- an adlayer of OH on Ir(100), 1.19 nm² cell: optB88-vdW//rev-vdW-DF2 (remark: at best metastable in rev-vdW-DF2) mean reaction energy per adsorbate for forming the adlayer from H<sub>2</sub>O(g) and H<sub>2</sub>(g), at 15.1 nm⁻² 0.02 eV